AlBN₂ in R3m, biaxial ε_∥ = +1%, (0001) plane; SevenNet-l3i5 (machine-learned potential) (remark: without LO-TO splitting); highest zone-center phonon frequency: 975 cm-1
BaNbO₆SrTi in F4̄3m; SevenNet-0 (machine-learned potential) (remark: without LO-TO splitting); highest zone-center phonon frequency: 644 cm-1
Ge₂Si₃Sn in P3m1, biaxial ε_∥ = +0.5%, (0001) plane; r2SCAN (remark: without LO-TO splitting); highest zone-center phonon frequency: 469 cm-1
GeSi₂ in P3̄m1, biaxial ε_∥ = +1%, (0001) plane; Tersoff (force field) (remark: without LO-TO splitting); highest zone-center phonon frequency: 514 cm-1
Al₂NP in R3m; SevenNet-0 (machine-learned potential) (remark: without LO-TO splitting); highest zone-center phonon frequency: 574 cm-1
CuPt-ordered AsIn₂P in R3m, +2% (0001) biaxial strain, out-of-plane dimension fixed; GFN1-xTB (tight binding) (remark: without LO-TO splitting); highest zone-center phonon frequency: 308 cm-1
C₅PbSi₄ in R3m; PET-OMat-S (machine-learned potential) (remark: without LO-TO splitting); highest zone-center phonon frequency: 899 cm-1
IrNiRu₂ in P6̄m2; PET-OMat-S (machine-learned potential) (remark: without LO-TO splitting); highest zone-center phonon frequency: 249 cm-1
BiO₂Rb in C2/c; PBE (remark: without LO-TO splitting); highest zone-center phonon frequency: 525 cm-1
Nb4BPSe2 in P-3m1; SevenNet-l3i5 (machine-learned potential) (remark: doubtful: it relaxed to a cell whose proportions differ from the given one's by over 8%; without LO-TO splitting); highest zone-center phonon frequency: 527 cm-1
Cl₂YZr, free-standing 2D crystal; PBE (remark: without LO-TO splitting); highest zone-center phonon frequency: 290 cm-1
Al₆CoNiRu in P3m1; MACE-MPA-0 (machine-learned potential) (remark: without LO-TO splitting); highest zone-center phonon frequency: 295 cm-1